Calculated properties

CsSmMnSe3 in Cmcm, (010) surface | r2SCAN meta-GGA | surface formation energy: 0.3 J m⁻²
Ba$_6$Bi$_3$O in Cmc2$_1$, #36, (221) surface | DFT (PBEsol) | surface formation energy: 0.3 J m⁻²
Mn2CoSn in Imm2, (100) surface | r2SCAN meta-GGA | surface formation energy: 1.3 J m⁻²
MgNi4Al8 in I4/mmm, (111) surface, no spin | r2SCAN meta-GGA | surface formation energy: 1.5 J m⁻²
As$_2$MoTi in Pmc2$_1$, #26, (110) surface | r2SCAN meta-GGA | surface formation energy: 1.4 J m⁻²
Br$_3$CsHg in P3$_1$21, #152, (11$\bar{2}$0) surface | r2SCAN+rVV10 | surface formation energy: 0.2 J m⁻²
LuNi$_5$ in P6/mmm, #191, (30$\bar{3}$1) surface | r2SCAN meta-GGA | surface formation energy: 2.2 J m⁻²
Heusler AlAu$_2$Mn, (111) surface | r2SCAN meta-GGA (remark: perhaps lowered by a distortion) | surface formation energy: 1.2 J m⁻²
Ca$_3$Te$_4$Zn in P$\bar{4}$3m, #215, (310) surface | r2SCAN+rVV10 | surface formation energy: 0.5 J m⁻²
Mg$_6$O$_8$Ti in Fm$\bar{3}$m, #225, (210) surface | r2SCAN+rVV10 | surface formation energy: 1.9 J m⁻²
L12 Ga$_3$Lu, (211) surface | r2SCAN meta-GGA | surface formation energy: 0.9 J m⁻²
Mg$_2$O$_3$Zn in Immm, #71, (001) surface | r2SCAN meta-GGA | surface formation energy: 1.0 J m⁻²
FO$_2$Rb$_5$ in Cmcm, #63, (100) surface | r2SCAN meta-GGA | surface formation energy: 0.1 J m⁻²
monoclinic Ag$_2$CO$_3$, (10$\bar{1}$) surface | r2SCAN meta-GGA | surface formation energy: 0.2 J m⁻²
ordered YTe$_{0.5}$S$_{0.5}$ in R3m, #160, (01$\bar{1}$2) surface | r2SCAN+rVV10 | surface formation energy: 1.0 J m⁻²
B$_2$MnO$_6$Sn in R$\bar{3}$, #148, (0001) surface | r2SCAN+U | surface formation energy: 1.1 J m⁻²